tetragonal C1 Si2 Sr1 W2 in No. 123; r2SCAN meta-GGA; volume: 16.5 Å³/atom
MgHg3S2Te2 in R3m, +2% biaxial strain in the (0001) plane; DFT (PBEsol); volume: 30.1 Å³/atom
c-Zr3N4 in I-43d, +2% biaxial strain in the (001) plane, other dimensions held; DFT (PBEsol) (remark: without LO-TO splitting); highest zone-center phonon frequency: 637 cm-1
RhCu4Al5 in P4/mmm; DFT (PBEsol); computed band gap: 0.00 eV
tetragonal ordered Mn₂FeGe₀.₅Si₀.₅ in No. 115; PET-OMat-S (machine-learned potential) (remark: without LO-TO splitting); highest zone-center phonon frequency: 351 cm-1
tetragonal Ti1 W2 in No. 139; EAM (force field); volume: 16.4 Å³/atom
cubic Ca6 O8 Pt1 in No. 225; HSE06 hybrid DFT; computed smallest direct gap: 3.590 eV
orthorhombic Mg1 Pt1 Sc1 in No. 63, -3% equibiaxial strain in (001); HSE06 hybrid DFT (remark: without LO-TO splitting); highest zone-center phonon frequency: 369 cm-1
perovskite YGaO₃; HISS; mean electron effective mass: 0.47 m_e
monoclinic Cs2 O5 Ti2 in No. 12; DFT (PBEsol); computed band gap: 3.45 eV
tetragonal ordered RbMgP₀.₅Sb₀.₅ in No. 99; PET-OMat-S (machine-learned potential); lowest optical phonon at the zone centre (negative if imaginary): 60.40 cm⁻¹
Ba3SrHf2S8 in C2; r2SCAN meta-GGA; volume: 30.4 Å³/atom
tetragonal ordered Sr₂Zn₀.₅Mg₀.₅ in No. 123; r2SCAN+SOC; density of states within about 0.2 eV of the Fermi level: 0.907 states/eV per atom
AuAg4 in I4/m, at 5 GPa; DFT (PBEsol); density of states within about 0.2 eV of the Fermi level: 0.257 states/eV per atom
cubic Ge1 Pt1 Zr1 in No. 216, (001)-plane biaxial strain: -4.5%, cell clamped out of plane; DFT (PBEsol); energy relative to the unstrained cell: 98.79 meV/atom; mean in-plane stress, positive in tension: -19.88 GPa
orthorhombic Ba4 Cl5 Sb1 in No. 71; DFT (PBEsol); volume: 36.5 Å³/atom
orthorhombic F1 Ge1 La1 N2 in No. 63, -1.6% strain applied along the [100] axis; DFT (PBEsol); volume: 15.1 Å³/atom
tetragonal As1 Ga1 S4 in No. 82; r2SCAN meta-GGA (remark: without LO-TO splitting); highest zone-center phonon frequency: 408 cm-1
Zr3Pt4P4 in I-42m; vdW-DF3-opt1 (remark: doubtful: it includes the strain energy of another functional's geometry); formation energy: -0.80 eV/atom
ZnSnP2 in P-4m2, -1% biaxial strain in the (001) plane; MS2; volume: 22.2 Å³/atom
hexagonal Ba1 Ni1 O3 in No. 186, -1.5% strain applied along the [11-20] axis; DFT (PBEsol) (remark: doubtful); mean electronic relative permittivity: 6.386; long-wavelength refractive index (mean over directions): 2.527
monoclinic Co2 Ni1 Sn3 in No. 12; BEEF-vdW; density of states within about 0.2 eV of the Fermi level: 0.724 states/eV per atom
trigonal H6 In1 Ru1 Tl1 in No. 149; HSE06 hybrid DFT; bulk modulus: 44 GPa
Gd2BiO2 in I4/mmm, -1% biaxial strain in the (001) plane; r2SCAN meta-GGA (remark: without LO-TO splitting); highest zone-center phonon frequency: 521 cm-1